DFT results

When a (001) slab of diamond-cubic germanium [No. 227] (14.4 Å film, hydrogen-capped) is calculated with r2SCAN meta-GGA, the calculated band gap is 0.9 eV.